First-principles data

* Sn2Ni2ScLa (#12), neutral nickel vacancy, pure-element reservoirs, 24-atom supercell: PBEsol ΔEf 1.17 eV
* ordered In0.2Al0.8P0.6Sb0.4 (#8), arsenic substitutional on phosphorus (site 3 of 3), 1/9 substitution: HSE06 computed maximum bandgap in the neighbourhood of the Fermi energy 1.615 eV, computed E_gap (HOMO-LUMO) 1.615 eV
* Ag4Pt3 (#146): WC electronic DOS in a window of about ±0.4 eV centered on the Fermi energy 0.673 states/eV per atom
* AgP2F12 (#2), two-dimensional (2D) nanosheet, 1-layer: r²SCAN+D3(BJ) (remark: doubtful: the average over energy may be far from the value at the Fermi level itself, and can even change the other way) electronic DOS in a window of about ±0.2 eV centered on the Fermi energy 0.366 states/eV per atom
* ordered ZnS0.25Te0.75 (#121), phosphorus substitutional on sulfur, 1/4 substitution: HSE06 computed maximum bandgap in the neighbourhood of the Fermi energy 2.090 eV, computed E_gap (HOMO-LUMO) 0.000 eV
* CuAs7PS7Br (#14): rVV10 computed maximum bandgap in the neighbourhood of the Fermi energy 1.664 eV, computed E_gap (HOMO-LUMO) 1.664 eV
* In3Rh2Ir, (010)-cut slab, film thickness ~13 Å, {110}-oriented with respect to the parent cubic axes, Zn in place of the outermost In: PBEsol computed band gap 0.00 eV
* NiCu2O3(010) (#59), 4.7 Å thin film: HSEsol (remark: not the ground state; doubtful) highest spin moment of any atom 1.476 μB
* SnCu2Te3(100) (#44), 8.6 Å thin film: LDA electronic DOS in a window of about ±0.2 eV centered on the Fermi energy 0.613 states/eV per atom
* Ge5Si2C (#35): HISS (remark: doubtful) electronic DOS in a window of about ±0.4 eV centered on the Fermi energy 0.022 states/eV per atom
* Al2Ni2Ru3Ti3 (#38): PET-OMat-S (machine-learned potential) average volume per atom 13.7 Å^3/atom
* Pt2YCa(110) (#123), 4.9 Å thin film: vdW-DF-C09 E_vac − EF 2.61 eV
* NiCs2Po2(010) (#71), 8.4 Å thin film: r2SCAN mean nearest-neighbour distance 3.048 Å, geometric slab thickness excluding atomic radii 7.210 Å, minimum interatomic distance 2.646 Å
* Hf5Te8 (#12), iodine substitutional on tellurium (site 1 of 3), 1/16 substitution: r2SCAN electronic DOS in a window of about ±0.4 eV centered on the Fermi energy 0.472 states/eV per atom
* GaFe3Ta2(10-10) (#194), 4.2 Å thin film: SevenNet-l3i5 (machine-learned potential) γ_surf 2.21 J/m^2
* ordered Sc6IrTe1.5Se0.5 (#174): BEEF-vdW electronic DOS in a window of about ±0.4 eV centered on the Fermi energy 1.067 states/eV per atom, energy relative to the composition-weighted average of Sc6IrTe2 and Sc6IrSe2 in their P-62m forms 5.057 meV atom⁻¹
* Al5W (#182), lead substitutional on aluminum (site 1 of 3), 1/40 substitution: PBEsol electronic DOS in a window of about ±0.4 eV centered on the Fermi energy 0.205 states/eV per atom
* Cu4AgPt2(11-20) (#160), 6.7 Å thin film: r2SCAN mean nearest-neighbour distance 2.494 Å, geometric slab thickness excluding atomic radii 5.817 Å, minimum interatomic distance 2.381 Å
* Ag8Pt (#139), lithium substitutional on silver (next to 10 Ag and 2 Pt), 1/24 substitution: r2SCAN electronic DOS in a window of about ±0.4 eV centered on the Fermi energy 0.221 states/eV per atom
* CuRh3Ti2, (10-10)-cut slab, film thickness ~7 Å, {211}-oriented with respect to the parent cubic axes, Mn in place of the outermost Cu: HSEsol electronic DOS in a window of about ±0.2 eV centered on the Fermi energy 0.422 states/eV per atom, degree of spin polarisation around EF 7.71 %, highest spin moment of any atom 4.417 μB
* Sr3Pd4Sn7 (P-1), Ag substituting for Pd (5-fold site), 1 in 8: r2SCAN electronic DOS in a window of about ±0.4 eV centered on the Fermi energy 0.423 states/eV per atom
* YScGa, (100) film, about 8 Å thick (on the ordered crystal's own axes), with Al for the outermost Ga: LDA computed band gap 0.00 eV
* ordered Ge0.25Si0.75(100) (#115), 13.6-Å-thick slab passivated with hydrogen: PBEsol VBM depth below vacuum 4.50 eV
* NiPtFe2 (#139), neutral nickel vacancy, 32-atom supercell: r2SCAN electronic DOS in a window of about ±0.4 eV centered on the Fermi energy 0.596 states/eV per atom, degree of spin polarisation around EF -57.01 %, net magnetic moment of the simulation cell (spin only) 56.55 μB, highest spin moment of any atom 3.169 μB
* YLaSeS (#160), neutral selenium vacancy, pure-element reservoirs, 28-atom supercell: HSE06 (remark: doubtful: it includes the strain energy of another functional's geometry) ΔEf 4.46 eV
* Ru6Nb2TaTi3 (#164), neutral ruthenium vacancy (next to 4 Nb and 4 Ti), 36-atom supercell: r2SCAN electronic DOS in a window of about ±0.4 eV centered on the Fermi energy 0.774 states/eV per atom
* BaPdS2 (Cmcm): HSE06 computed band gap 1.32 eV
* AgRhMg6 (#12): HSE06 electronic DOS in a window of about ±0.4 eV centered on the Fermi energy 0.281 states/eV per atom
* CuSr2(101) (#140), 10.3 Å thin film: PBEsol electronic DOS in a window of about ±0.2 eV centered on the Fermi energy 0.825 states/eV per atom
* MoSi2 (Pnma), (001) surface, 8.4 Å film: r2SCAN mean nearest-neighbour distance 2.483 Å, geometric slab thickness excluding atomic radii 6.871 Å, minimum interatomic distance 2.439 Å
* 2H β-CuCNS, scandium substitutional on copper, 1/8 substitution: optPBE-vdW net magnetic moment of the simulation cell (spin only) 1.999 μB, highest spin moment of any atom 0.809 μB
* ordered CdS0.375Se0.375Te0.25 (#6), neutral selenium-on-sulfur antisite defect (site 1 of 2), pure-element reservoirs, 32-atom supercell: PBEsol+D3 (remark: doubtful: it includes the strain energy of another functional's geometry) ΔEf 0.20 eV